formula, system, method, remark, result
"HI_ads → H_ads + I_ads on I-precovered Mo(321), with 6.3 × 10^14 I atoms/cm² already on the surface", lateral cell area: 1.11 nm², harmonic transition-state theory on r2SCAN+rVV10//rev-vdW-DF2, the same calculation in rev-vdW-DF2 missed its lab check on clean surfaces' barriers; an adsorbed state may be short-lived, log10 of the forward rate constant in s⁻¹ (200 °C) 12.5; log10 of the forward rate constant in s⁻¹ (300 °C) 12.6; log10 of the forward rate constant in s⁻¹ (400 °C) 12.7
the reaction CH2C* → CH2* + C* on Rh(100), -, harmonic transition-state theory on RPBE//rev-vdW-DF2, further bonds break past the saddle, "log10 of the forward rate constant in s⁻¹ (200 °C) 1.0; log10 of the forward rate constant in s⁻¹ (300 °C) 3.1; log10 of the forward rate constant in s⁻¹ (400 °C) 4.7; log10 of the backward rate constant in s⁻¹ (300 °C, per site at unit coverages) 1.6"
reaction Ir(CH2CHCHCH2)(Cp)* → Ir(CH2CHCCH2)(Cp)* + H* on Ir(211), -, harmonic transition-state theory on rev-vdW-DF2, "this method missed its lab check on barriers; the barrier may be too low, as DFT didn't follow the whole path; DFT didn't follow the whole path", "log10 of the forward rate constant in s⁻¹ (200 °C) 11.7; log10 of the forward rate constant in s⁻¹ (300 °C) 12.0; log10 of the forward rate constant in s⁻¹ (400 °C) 12.3; log10 of the backward rate constant in s⁻¹ (300 °C, per site at unit coverages) 0.2"
decomposition of chemisorbed or physisorbed CH2NH to surface-bound CH2N and H on Al/Ru-terminated RuAl(110), -, harmonic transition-state theory on optB88-vdW//rev-vdW-DF2, the same calculation in rev-vdW-DF2 missed its lab check on barriers, "log10 of the forward rate constant in s⁻¹ (200 °C) 7.8; log10 of the forward rate constant in s⁻¹ (300 °C) 8.8; log10 of the forward rate constant in s⁻¹ (400 °C) 9.5; log10 of the backward rate constant in s⁻¹ (300 °C, per site at unit coverages) 2.5; log10 of the reaction probability per collision from the gas (300 °C) 0.0"
step Ru(acac)3* → Ru(CH3C(O)CHC(CH2)O)(acac)2* + H* on the (10-15) face of ruthenium precovered by 4.1 CH3 adsorbates per nm², "1.69 nm² cell, acac: acetylacetonate", harmonic transition-state theory on RPBE//rev-vdW-DF2, "may be too fast, as any rise to the separated fragments isn't counted; the reactant is unbound in this method, so this means little", log10 of the forward rate constant in s⁻¹ (200 °C) 1.7; log10 of the forward rate constant in s⁻¹ (300 °C) 3.5; log10 of the forward rate constant in s⁻¹ (400 °C) 4.8
"step Si(CH3)2(CHCH2)* → Si(CH3)2* + CH2CH* on the θ phase of CuAl2, (101) facet, Al/Cu-terminated", -, harmonic transition-state theory on r2SCAN+rVV10//rev-vdW-DF2, the same calculation in rev-vdW-DF2 missed its lab check on barriers, "log10 of the forward rate constant in s⁻¹ (200 °C) 10.5; log10 of the forward rate constant in s⁻¹ (300 °C) 11.1; log10 of the forward rate constant in s⁻¹ (400 °C) 11.5; log10 of the backward rate constant in s⁻¹ (300 °C, per site at unit coverages) 9.9"
surface reaction SiIN(C(CH3)(NCH(CH3)2))(CH(CH3)2)(ads) → iPr-amd(ads) + SiI(ads) on the Co/Si termination of CoSi2(110), "iPr-amd: N,N'-diisopropylacetamidinate", harmonic transition-state theory on rev-vdW-DF2, "this method missed its lab check on barriers; no saddle, as the path falls straight to the products", "log10 of the forward rate constant in s⁻¹ (200 °C) 9.3; log10 of the forward rate constant in s⁻¹ (300 °C) 9.8; log10 of the forward rate constant in s⁻¹ (400 °C) 10.1; log10 of the backward rate constant in s⁻¹ (300 °C, per site at unit coverages) 3.2"